First-principles data

formula; symmetry; system; functional; remark; result
Ca2Cu3NiAs4; P-4m2; -; DFT-HSE06; -; density of states within about 0.4 eV of the Fermi level 0.293 states/eV per atom
BaLa2O2 (100); No. 139; 8.3-Å-thick slab; DFT-PBEsol; -; density of states within about 0.2 eV of the Fermi level 0.988 states/eV per atom
Ba2MgAu; -; (110) film, about 8 Å thick (on the ordered crystal's own axes); HSE03; -; work function 2.4 eV
Zr5NbC5; No. 12; Na replacing Zr (Na_Zr) (site 1 of 3), on 1 of 15 sublattice sites; DFT-PBEsol; doubtful: it relaxed to a cell whose proportions differ from the given one's by over 8%; density of states within about 0.4 eV of the Fermi level 0.334 states/eV per atom